Computed values

Within r2SCAN, CaPd2Ga2 (space group P4/nmm) is found to have an optical reflectivity R at 450 nm of 59 %, an optical reflectivity R at 550 nm of 73 %, an optical reflectivity R at 633 nm of 76 % and an optical reflectivity R at 650 nm of 75 %.
Within r2SCAN, MgMoRh6 (space group P4/mmm) is found to have an optical reflectivity R at 450 nm of 73 %, an optical reflectivity R at 550 nm of 72 %, an optical reflectivity R at 633 nm of 73 % and an optical reflectivity R at 650 nm of 73 %.
SmTl3 (space group Pm-3m) was studied in r2SCAN, where its optical reflectivity R at 450 nm equals 61 %, its optical reflectivity R at 550 nm equals 71 %, its optical reflectivity R at 633 nm equals 73 % and its optical reflectivity R at 650 nm equals 72 %.
Mg4Ag5Al (space group P4/mmm) was studied in r2SCAN, where its optical reflectivity R at 450 nm equals 80 %, its optical reflectivity R at 550 nm equals 75 %, its optical reflectivity R at 633 nm equals 67 % and its optical reflectivity R at 650 nm equals 66 %.
LaIr2Ga5 (space group Immm) was studied in r2SCAN, where its optical reflectivity R at 450 nm equals 48 %, its optical reflectivity R at 550 nm equals 51 %, its optical reflectivity R at 633 nm equals 55 % and its optical reflectivity R at 650 nm equals 55 %.
Ru2AuAl3 (space group Cmmm) was studied in r2SCAN, where its optical reflectivity R at 450 nm equals 42 %, its optical reflectivity R at 550 nm equals 48 %, its optical reflectivity R at 633 nm equals 52 % and its optical reflectivity R at 650 nm equals 51 %.
Within r2SCAN, La2NiRhGe4 (space group Amm2) is found to have an optical reflectivity R at 450 nm of 41 %, an optical reflectivity R at 550 nm of 45 %, an optical reflectivity R at 633 nm of 48 % and an optical reflectivity R at 650 nm of 49 %.
BaSrZn2In2 (space group P-3m1) was studied in r2SCAN, where its optical reflectivity R at 450 nm equals 41 %, its optical reflectivity R at 550 nm equals 53 %, its optical reflectivity R at 633 nm equals 64 % and its optical reflectivity R at 650 nm equals 64 %.
HfTiPd4 (space group C2/m) was studied in r2SCAN, where its optical reflectivity R at 450 nm equals 49 %, its optical reflectivity R at 550 nm equals 45 %, its optical reflectivity R at 633 nm equals 43 % and its optical reflectivity R at 650 nm equals 42 %.
Y10Ge3Bi3 (space group P-62m) was studied in r2SCAN, where its optical reflectivity R at 450 nm equals 44 %, its optical reflectivity R at 550 nm equals 40 %, its optical reflectivity R at 633 nm equals 46 % and its optical reflectivity R at 650 nm equals 46 %.
Ba4ZnIn3 (space group P4/mmm) was studied in r2SCAN, where its optical reflectivity R at 450 nm equals 64 %, its optical reflectivity R at 550 nm equals 64 %, its optical reflectivity R at 633 nm equals 65 % and its optical reflectivity R at 650 nm equals 64 %.
Sr2LaIr9 (space group R-3m) was studied in r2SCAN, where its optical reflectivity R at 450 nm equals 61 %, its optical reflectivity R at 550 nm equals 63 %, its optical reflectivity R at 633 nm equals 68 % and its optical reflectivity R at 650 nm equals 68 %.